Computed values

WGeSi (space group #38)
functional: PBE
volume: 15 Å³ per atom

ZnO (space group F-43m), -1.5% biaxial strain in the (111) plane
functional: GW (G0W0 from PBE)
theoretical smallest direct gap: 1.707 eV
experiment: unstrained ZnO (zinc blende, F-43m): band gap 3.27 eV

CdZnGa4O8 (space group #216)
functional: PBE
electron effective mass: 0.22 electron masses

ZrW4Ti3Si8 (space group #6), -0.75% uniaxial strain along [100]
functional: MACE-MPA-0 (machine-learned potential)
remark: doubtful: it relaxed to a cell whose proportions differ from the given one's by over 8%
volume: 15 Å³ per atom

Li2Fe2PAs (space group #99), spins ferromagnetic
functional: PBEsol
magnetic moment: 0.0 μB per atom

YCo5 (space group P6/mmm), +2.25% biaxial strain in the (0001) plane
functional: PBEsol
magnetic moment: 1.2 μB per atom
experiment: unstrained YCo5 (P6/mmm): saturation moment per atom 1.32 μB (0 K)

hexagonal Ge2Bi2Te5 (space group P-3m1), -0.5% biaxial strain in the (0001) plane
functional: LDA
energy relative to the unstrained cell: 0.405 meV/atom
mean in-plane stress, positive in tension: -0.423 GPa

HfSeTe (space group #156), +3% uniaxial strain along [11-20]
functional: PBE+D3(BJ)
volume: 27 Å³ per atom